At the HSE06+SOC level, n-type carriers in niobium dioxide fluoride [Ima2, orthorhombic] shows a highest power factor over relaxation time (300 K) of 15 ×10¹⁰ W/(m K² s), a highest power factor over relaxation time (600 K) of 30 ×10¹⁰ W/(m K² s) and a highest power factor over relaxation time (900 K) of 48 ×10¹⁰ W/(m K² s). According to r²SCAN, BaVSbO6 [P-31c, trigonal] has an electron Frohlich coupling of 4.48, an electron polaron binding of 219 meV, an electron polaron mass of 4.2 m_e and a mean longitudinal polar phonon of 49 meV. According to r²SCAN, zirconium monosulfide [P4/nmm, tetragonal] has a rms displacement along one axis at 0 K (Zr) of 0.040 Å and a rms displacement along one axis at 0 K (S) of 0.049 Å. According to r2SCAN+U and HSE06, LaCr3(BO3)4 [R32] has an elastic constant (C11) of 362 GPa, an elastic constant (C12) of 176 GPa, an elastic constant (C13) of 119 GPa, an elastic constant (C33) of 209 GPa, an elastic constant (C44) of 68.0 GPa and an elastic constant (C14) of 40.0 GPa. According to PBEsol+SOC, ZrTa2N [P4/nmm, tetragonal] has a resistivity at 300 K of 32.0 μΩ cm. According to r²SCAN, KY(NH2)4 [C2/c] has a volume of 10.9 Å³/atom. At the r²SCAN level, SrGe4O9 [P321, trigonal] shows a mean on site force constant (Sr) of 64 N/m, a mean on site force constant (Ge) of 543 N/m and a mean on site force constant (O) of 288 N/m. According to r²SCAN, orthorhombic Y2TiO5 [Pnma] has a vibrational free energy (50 K) of 67 meV/atom, a vibrational free energy (100 K) of 65 meV/atom, a vibrational free energy (200 K) of 58 meV/atom, a vibrational free energy (298 K) of 42 meV/atom, a vibrational free energy (600 K) of -41 meV/atom and a vibrational free energy (1000 K) of -207 meV/atom. According to r2SCAN+rVV10, Hf2ZrS6 [C2/m, monoclinic] (calculated at 300 K) has a frequency below which heat is carried in 100 nm grains (50%) of 61 cm-1 and a frequency below which heat is carried in 100 nm grains (90%) of 142 cm-1. At the r²SCAN level, YBiO4 [C2/c] (at 300 K) shows a lattice thermal conductivity of 4.1 W/(m K), an isotopically pure lattice thermal conductivity of 4.1 W/(m K), a lattice thermal conductivity in 100 nm grains of 3.0 W/(m K), a lattice thermal diffusivity of 1.6 mm²/s, an isochoric heat capacity of 2.50 MJ/(m³ K) and a heat capacity weighted anharmonic linewidth percent of frequency of 2.7. At the r2SCAN+rVV10 level, BaSrAuAs [F-43m] (at 300 K) shows a lattice thermal conductivity of 0.96 W/(m K), an isotopically pure lattice thermal conductivity of 0.97 W/(m K), a lattice thermal conductivity in 100 nm grains of 0.81 W/(m K), a lattice thermal diffusivity of 0.69 mm²/s, an isochoric heat capacity of 1.40 MJ/(m³ K) and a heat capacity weighted anharmonic linewidth percent of frequency of 4.0. According to r2SCAN+U and HSE06, Nb4VO12 [P1, triclinic] (remark: signs depend on the cell's orientation) has a piezoelectric strain coefficient (d31) of 3.2 pC/N, a piezoelectric strain coefficient (d32) of 7.9 pC/N, a piezoelectric strain coefficient (d33) of -9.9 pC/N, a piezoelectric strain coefficient (d34) of -23.7 pC/N, a piezoelectric strain coefficient (d35) of 4.1 pC/N and a piezoelectric strain coefficient (d36) of -6.8 pC/N.